HISS predicts that Mo_Ti in tetragonal SrTiO3 (spin-polarized, total moment 1 μB at charge state +1 and 2 μB at charge state 0) (remark: depends on the cell's size; may include a distortion of the host itself; such values missed their lab check) has a vertical photoionisation energy for electron release from charge state 0 of 2.04 eV and an E_em for hole capture at q = 0 (vertical, if radiative) of 2.02 eV.
HSE06 predicts that the Ti_Hf-Li_i complex in monoclinic HfO2 (spin-polarized, total moment 1 μB at charge state +2 and 0 μB at charge state +1) (remark: the same atoms are lower as another defect; the host also self-traps holes; such energies were too low in their lab check) has a vertical optical transition energy for hole ionization at q = +2 of 1.52 eV.
r2SCAN gives the C_N-H_i complex in beta-Si3N4 (N site in a shell of 3 Si, mean radius 1.74 Å, charge states -1 and -2 with net moments of 1 μB and 0 μB respectively, the -2 state being metastable) (remark: one charge is never the lowest (negative U); the pair isn't bound at some charges; such energies were too low in their lab check) a vertical photoionisation energy for electron release from charge state -2 of 2.11 eV and an E_em for hole capture at q = -2 (vertical, if radiative) of 2.88 eV.
r2SCAN predicts that As_Ge in argutite (GeO2) (spin-polarized, total moment 1 μB at charge state 0 and 0 μB at charge state -1) (remark: one charge is never the lowest (negative U); one charge would lose its carrier to a band; such energies were too low in their lab check) has a vertical photoionisation energy for electron release from charge state -1 of 0.95 eV and an E_em for hole capture at q = -1 (vertical, if radiative) of 1.55 eV.